Al8Ir2Ge in C2/m, #12, (010) face, 7.1 Å film by DFT-PBEsol -> E_vac − EF 4.36 eV
Cu3Pd in I4/mmm, #139, (100) face, 5.5 Å film by r²SCAN+SOC (remark: doubtful: the k-mesh, or the interpolation on it, may be too coarse) -> E_vac − EF 4.57 eV
AgPd2Sb in Fm-3m, #225, (110) face, 6.8 Å film by DFT-PBEsol -> E_vac − EF 4.81 eV
CoRu3Sc4 in I4/mmm, #139, (100) face, 8.9 Å film by DFT-r2SCAN -> E_vac − EF 3.99 eV
Sn6Cu2Au3Co in C2/m, #12, (100) face, 6.5 Å film by DFT-r2SCAN -> E_vac − EF 4.66 eV
GaPd2Sc in P6_3/mmc, #194, (10-10) face, 7.4 Å film by r²SCAN+SOC -> E_vac − EF 3.89 eV
In3NSb2 in I-4m2, (100) surface, 4.2 Å film by r²SCAN+D3(BJ)-ATM -> E_vac − EF 4.49 eV
HfSc3C2S2 in P3m1, #156, (11-20) face, 8.5 Å film by HISS -> E_vac − EF 3.04 eV
AlZn3 in R-3m, #166, (11-20) face, 7.0 Å film by DFT-r2SCAN -> E_vac − EF 4.24 eV
Rh8Cr, thin (100)-oriented layer, about 8 Å thick ({110} on the underlying cubic axes), with Ir for the outermost Rh by DFT-HSE06 -> E_vac − EF 4.75 eV
SrMg5In2 in Immm, (010) surface, 13.0 Å film by DFT-HSE06 -> E_vac − EF 3.53 eV
Ag3Au2, thin (0001)-oriented layer, about 12 Å thick ({111} on the underlying cubic axes) by DFT-HSE06 (remark: doubtful) -> E_vac − EF 4.58 eV
Sn2Au3Pd4 in C2/m, #12, (010) face, 4.1 Å film by DFT-PBEsol -> E_vac − EF 4.88 eV
Al3Cu2Co in P3m1, #156, (11-20) face, 5.4 Å film by DFT-r2SCAN -> E_vac − EF 4.28 eV
Zr8NO2, thin (10-10)-oriented layer, about 12 Å thick (on the ordered crystal's own axes) by DFT-HSE06 -> E_vac − EF 3.10 eV
Bi2SnHg, thin (11-20)-oriented layer, about 9 Å thick ({110} on the underlying cubic axes), with Cd for the outermost Hg by DFT-HSE06 -> E_vac − EF 4.32 eV